Calculated properties

r2SCAN run on vanadium nitride (VN) (space group P-6m2), Ir diffusion via vacancies, on V's site, paired with a vacancy of V (remark: this method missed its lab check) finished: extrinsic diffusion activation energy (fixed vacancy concentration) = 2.13 eV
optB86b-vdW on r²SCAN geometries run on tungsten carbide (WC) (space group P-6m2), Au diffusion via vacancies, on W's site, paired with a vacancy of W (remark: the same calculation in r2SCAN missed its lab check) finished: extrinsic diffusion activation energy (fixed vacancy concentration) = 2.96 eV
r2SCAN run on platinum dialuminide (PtAl2) (space group Fm-3m), In diffusion via vacancies, on Al's site, paired with a vacancy of Al (remark: this method missed its lab check) finished: extrinsic diffusion activation energy (fixed vacancy concentration) = 0.82 eV
optB86b-vdW on r²SCAN geometries run on TaN (space group P-62m), Ca migration by the vacancy mechanism, on Ta's site, paired with a vacancy of Ta (remark: the same calculation in r2SCAN missed its lab check; may not be converged with the cell's size) finished: extrinsic diffusion activation energy (fixed vacancy concentration) = 4.18 eV
r2SCAN run on Ru2Al3 (space group I4/mmm), Fe diffusion via vacancies, on Ru's site, paired with a vacancy of Ru (remark: this method missed its lab check; an upper bound) finished: extrinsic diffusion activation energy (fixed vacancy concentration) = 3.11 eV
optB86b-vdW on r²SCAN geometries run on vanadium aluminum carbide (V2AlC) (space group P63/mmc), Bi diffusion via vacancies, on Al's site, paired with a vacancy of Al (remark: the same calculation in r2SCAN missed its lab check; may not be converged with the cell's size) finished: extrinsic diffusion activation energy (fixed vacancy concentration) = 0.23 eV
r2SCAN run on niobium disilicide (NbSi2) (space group P6222), vanadium diffusion via vacancies, on Nb's site, paired with a vacancy of Nb (remark: this method missed its lab check; an upper bound) finished: extrinsic diffusion activation energy (fixed vacancy concentration) = 4.88 eV
r2SCAN run on Mo3Al (space group Pm-3n), K diffusion via vacancies, on Mo's site, paired with a vacancy of Mo (remark: this method missed its lab check) finished: extrinsic diffusion activation energy (fixed vacancy concentration) = 2.08 eV
RPBE on r²SCAN geometries run on ruthenium aluminide (RuAl) (space group Pm-3m), K diffusion via vacancies, on Al's site, paired with a vacancy of Al (remark: the same calculation in r2SCAN missed its lab check; a structure wasn't relaxed in its final electronic state; a lower path may be missing; the vacancy wasn't relaxed in its final electronic state) finished: extrinsic diffusion activation energy (fixed vacancy concentration) = 1.64 eV
PBEsol on r²SCAN geometries run on ZrC (space group Fm-3m), Mo migration by the vacancy mechanism, on Zr's site, paired with a vacancy of Zr (remark: the same calculation in r2SCAN missed its lab check; a lower path may be missing) finished: extrinsic diffusion activation energy (fixed vacancy concentration) = 4.99 eV
PBEsol on r²SCAN geometries run on dititanium nitride (Ti2N) (space group P42/mnm), vanadium diffusion via vacancies, on Ti's site, paired with a vacancy of Ti (remark: the same calculation in r2SCAN missed its lab check) finished: extrinsic diffusion activation energy (fixed vacancy concentration) = 2.77 eV
optB86b-vdW on r²SCAN geometries run on Ti2AlC (space group P63/mmc), V migration by the vacancy mechanism, starting from V on Al's site and a vacancy of Al, whose lowest pair has V moved to Ti's site (remark: the same calculation in r2SCAN missed its lab check; an upper bound) finished: extrinsic diffusion activation energy (fixed vacancy concentration) = 0.82 eV
RPBE on r²SCAN geometries run on Ni3Si (space group Pm-3m), Cr migration by the vacancy mechanism, on Ni's site, paired with a vacancy of Ni (remark: the same calculation in r2SCAN missed its lab check; an upper bound) finished: extrinsic diffusion activation energy (fixed vacancy concentration) = 0.85 eV
optB86b-vdW on r²SCAN geometries run on Ti2AlN (space group P63/mmc), Bi diffusion via vacancies, on Al's site, paired with a vacancy of Al (remark: the same calculation in r2SCAN missed its lab check) finished: extrinsic diffusion activation energy (fixed vacancy concentration) = 0.29 eV
r2SCAN run on hafnium carbide (HfC) (space group Fm-3m), Mo diffusion via vacancies, on Hf's site, paired with a vacancy of Hf (remark: this method missed its lab check; a lower path may be missing) finished: extrinsic diffusion activation energy (fixed vacancy concentration) = 4.96 eV
r2SCAN run on titanium monosilicide (TiSi) (space group Pnma), Y diffusion via vacancies, on Ti's site, paired with a vacancy of Ti, axes b < c < a (remark: this method missed its lab check) finished: extrinsic diffusion activation energy (fixed vacancy concentration) = 3.22 eV